r2SCAN+rVV10 gives the etch step (*Si)2(*SiCl)Si• + HBr(g) → (*Si)2(*SiCl)SiBr + H(g) (the dangling bond taking Br from HBr) on (2×1)-reconstructed Si(100) carrying one Cl on every dimer atom (1.18 nm² supercell) a Si-Br distance at the transition state (a bond that the reaction forms) of 2.32 Å, a Br-H distance at the transition state (a bond that the reaction breaks) of 1.92 Å and a lower bound on the transition state's imaginary frequency of 349 cm-1.